Computed values

crystal & space group & system & functional & calculated bandgap [eV] & experiment \\
\hline
SnSi2 & Cm & - & r²SCAN & 0.5 & - \\
ZrHf2S3Se3 & Cm & two-dimensional crystal, 1-layer & HSE06@PBE & 1.6 & - \\
MoW2Si6 (100) surface & C2/m & 5.9 Å slab & GGA-PBEsol & 0.0 & - \\
Zr2Ga & I4/mcm & (101) surface, 10.5 Å film & r²SCAN & 0.0 & bulk Zr2Ga (C16, I4/mcm): band gap 0 eV (a metal, no gap) \\
LaYO3 & P21/m & (010) surface, 7.6 Å film & GGA-PBE & 2.9 & - \\
Hf2N2Se (10-11) surface & P-3m1 & 8.4 Å slab & vdW-DF & 0.0 & - \\
Nb2SeS3Br4 & Cm & two-dimensional crystal, N = 3 layers & r2SCAN+rVV10 & 1.5 & - \\
ordered Cd0.5Hg0.5S & Cm & - & GGA-PBEsol & 0.2 & - \\
O3-TiNaO2 (11-20) surface & - & 9.0 Å slab & GGA-PBE & 0.0 & - \\
MoPt2 & - & (001) film, about 12 Å thick, with Pd for the outermost Pt & r2SCAN+rVV10 & 0.0 & - \\
Al3Ni & Pm-3m & (111) surface, 6.7 Å film & r2SCAN+rVV10 & 0.0 & bulk Al3Ni (Pnma): band gap 0 eV (metallic, no gap) \\
ZrO2 & - & (100) slab, roughly 10 angstroms thick & HSE06@PBE & 5.4 & - \\